First-principles data

Q: What does r2SCAN+rVV10 give for hexagonal AuSn(0001) on an antifluorite K2Te(111) substrate?
A: The shortest distance across is 2.68 Å and the interface dipole is 2.04 eV.

Q: What does r2SCAN+rVV10 give for Fm-3m Al(111) on Fm-3m RbBr(100) (remark: this method failed a lab check: work of separation)?
A: The work of separation is 0.266 J/m².

Q: What does r2SCAN+rVV10 give for R-3m CuRhO2(01-12) on P42/mnm TiO2(100)?
A: The work of separation is 1.16 J/m², the shortest distance across is 1.97 Å and the interface dipole is -0.911 eV.

Q: What does r2SCAN+rVV10 give for cubic IrP3(100) on an orthorhombic SiS2(010) substrate?
A: The work of separation is 0.259 J/m², the shortest distance across is 3.37 Å and the interface dipole is 0.0847 eV.

Task: estimate the HSE06+SOC result for a CdSe/CdS0.5Se0.5 heterostructure, coherently strained to (001)-oriented ZnTe.
Answer: electron barrier from the first layer into the second 0.0540 eV, hole barrier from the first layer into the second 0.194 eV, calculated first layer's gap 1.38 eV and calculated second layer's gap 1.63 eV

Q: What does r2SCAN+rVV10 give for orthorhombic Ir3Si4(100) on a monoclinic Ta2O5(100) substrate?
A: The shortest distance across is 1.69 Å and the interface dipole is 0.000289 eV.

Task: estimate the r2SCAN+rVV10 with HSE06 band edges result for Pm-3m LaZn(110) on F-43m GaP(110) (remark: this method failed a lab check: a barrier's change between two metals on one substrate).
Answer: electron barrier 1.07 eV and hole barrier 1.15 eV

Task: estimate the r2SCAN with HSE06 band edges result for the TiSi–Ga2AsP(110) interface (remark: this method failed a lab check: a barrier's change between two contacts on one III–V crystal; this method failed a lab check: a barrier's change between two nitrides or other such compounds on Si or Ge).
Answer: electron barrier 0.848 eV and hole barrier 0.959 eV